First-principles data

r2SCAN+rVV10 predicts that the band of the Si-N stretch of NH2 bonded to Si (one mode per cell) at the reacting site before the step N-H* + SiMe3(NMe2) → N-SiMe3* + HNMe2 on α-cristobalite SiO2(101) surface with 4.9 NH2/nm² (1.6 nm² cell) (remark: one of several forms of this termination) has an average length of the bonds undergoing the stretching vibration of 1.706 Å and a bond-parallel Cartesian force constant k∥ between the two bonded atoms of 22.6 eV/Å².